Simulation summary

- BaNd2CoO5 (space group Immm): r2SCAN meta-GGA ρ_calc 6.98 g/cm³, decomposition energy (negative if stable) -22 meV atom⁻¹
- Tm2TeO6 (space group P42/mnm): HSE06 hybrid DFT (remark: 4f levels left out) calculated bandgap 4.80 eV
- orthorhombic rubidium thallium selenide RbTlSe3 (space group Cmc2_1), (001)-oriented surface: r2SCAN meta-GGA γ_surf 0.18 J/m²
- Ga2SiS (space group I-42d), (110) surface: HSE06, as a correction to r2SCAN+rVV10 ionisation potential at the HSE06 level 5.61 eV, depth of the HSE06 conduction band edge below the vacuum level at the most stable surface 3.50 eV